Computed values

ScTe [P6_3/mmc], 4.5 GPa | GGA-PBEsol | density of states within about 0.2 eV of the Fermi level 0.500 states/eV per atom
CaMgPd2Ge2 [P-3m1] | GGA-PBEsol | density of states within about 0.2 eV of the Fermi level 0.430 states/eV per atom | shear modulus (Hill average) 37.12 GPa | Young's modulus (Hill average) 96.25 GPa | elastic constant C11 176.7 GPa | elastic constant C12 77.20 GPa | elastic constant C13 36.23 GPa
Mn3Pb [Pm-3m] | MS-PBEl (remark: not the ground state) | density of states within about 0.2 eV of the Fermi level 1.214 states/eV per atom | mean Fermi velocity 2.862 10⁵ m/s | spin polarisation near the Fermi level -64.84 % | largest spin moment on one atom 3.726 μB
MnCo2Sn [Fm-3m], under uniaxial strain of +3% in the [110] direction | DFT-LDA | density of states within about 0.2 eV of the Fermi level 0.365 states/eV per atom | mean Fermi velocity 4.891 10⁵ m/s | spin polarisation near the Fermi level 73.53 % | largest spin moment on one atom 3.094 μB [observed: unstrained MnCo2Sn (L2_1, Fm-3m): ordered moment = 3.6 μB (for Mn)]
Sr2CuZn [Amm2], on the lattice of Sr2IrZn | HSE06 hybrid DFT | density of states within about 0.2 eV of the Fermi level 0.570 states/eV per atom | mean Fermi velocity 4.786 10⁵ m/s
Fe6PbSi [P4/mmm] | GGA-PBEsol | density of states within about 0.2 eV of the Fermi level 0.795 states/eV per atom | spin polarisation near the Fermi level -31.94 % | shear modulus (Hill average) 63.36 GPa | Young's modulus (Hill average) 170.9 GPa | elastic constant C11 312.6 GPa | elastic constant C12 103.6 GPa
Ta4SnC2As [P-6m2] | SCAN | density of states within about 0.2 eV of the Fermi level 0.370 states/eV per atom
Ti4GaSi [I422] | r2SCAN meta-GGA | density of states within about 0.2 eV of the Fermi level 0.756 states/eV per atom
Ta4Mo [R-3m] | WC | density of states within about 0.2 eV of the Fermi level 1.095 states/eV per atom
Ag2In [R3m] | LDA (VWN) | density of states within about 0.2 eV of the Fermi level 0.328 states/eV per atom
HfPt2Au [P4/mmm], with the lattice vectors of HfPt2Ni | r2SCAN meta-GGA | density of states within about 0.2 eV of the Fermi level 0.967 states/eV per atom | mean Fermi velocity 2.247 10⁵ m/s | Drude plasma energy (mean over directions) 3.385 eV | Drude plasma energy (in the basal plane) 2.866 eV | Drude plasma energy (along c) 4.236 eV | resistivity times mean free path, ρλ (mean over directions) 12.22 10⁻¹⁶ Ω m²
Ti5Cu3 [P-4m2] | HISS | density of states within about 0.2 eV of the Fermi level 0.459 states/eV per atom | spin polarisation near the Fermi level 20.03 % | largest spin moment on one atom 1.290 μB
Ca2LuS3 [P-3m1] | r2SCAN meta-GGA | density of states within about 0.2 eV of the Fermi level 0.208 states/eV per atom | shear modulus (Hill average) 52.08 GPa | Young's modulus (Hill average) 126.9 GPa | elastic constant C11 141.2 GPa | elastic constant C12 35.45 GPa | elastic constant C13 47.94 GPa
Sr2Au2ZnSi5 [Amm2], under uniaxial strain of +0.5% in the [100] direction | r2SCAN meta-GGA | density of states within about 0.2 eV of the Fermi level 0.347 states/eV per atom | energy relative to the unstrained cell 0.062 meV/atom | uniaxial stress, positive in tension 0.352 GPa
MgRh5 [R32] | HSE06 hybrid DFT | density of states within about 0.2 eV of the Fermi level 0.916 states/eV per atom | shear modulus (Hill average) 86.91 GPa | Young's modulus (Hill average) 231.4 GPa | elastic constant C11 370.4 GPa | elastic constant C12 158.2 GPa | elastic constant C13 150.5 GPa
MoTa2W3 [P-3m1] | DFT-LDA | density of states within about 0.2 eV of the Fermi level 0.448 states/eV per atom
SnTe2 [P-3m1] | rVV10+SOC | density of states within about 0.2 eV of the Fermi level 0.620 states/eV per atom
CdHgBi2As2 [Pm] | AM05 | density of states within about 0.2 eV of the Fermi level 0.397 states/eV per atom
Ru, under uniaxial strain of -1.5% in the [0001] direction | HSE06 hybrid DFT | density of states within about 0.2 eV of the Fermi level 0.611 states/eV per atom | mean Fermi velocity 8.303 10⁵ m/s | uniaxial stress, positive in tension -10.73 GPa
MoPd4 [I4/m], (001)-plane biaxial strain: +3% | LDA (VWN) | density of states within about 0.2 eV of the Fermi level 0.805 states/eV per atom
CaY2Au3 [P4/mmm] | rev-vdW-DF2 | density of states within about 0.2 eV of the Fermi level 0.675 states/eV per atom
CaAuZn2Ge [I4mm] | vdW-DF-C09 | density of states within about 0.2 eV of the Fermi level 0.358 states/eV per atom
Ca2LaP2 [R-3m] | HSE06+D3(BJ) | density of states within about 0.2 eV of the Fermi level 0.224 states/eV per atom
TaW2Ru [F-43m] | optB88-vdW | density of states within about 0.2 eV of the Fermi level 0.747 states/eV per atom | mean Fermi velocity 4.150 10⁵ m/s